DFT results

| Compound | Symmetry | Theory | Result |
|---|---|---|---|
| MgV8O20 | Pm | r2SCAN+U+rVV10 | per-atom electron population of the occupied V(3d) states 2.9; occupied V 3d band center relative to the Fermi level -5.19 eV; per-atom electron population of the occupied O(2p) states 4.8; occupied O 2p band center relative to the Fermi level -4.55 eV |
| Na2PbUSe4 | P2/m | r2SCAN+rVV10 | net magnetization 0.00 μ_B/atom |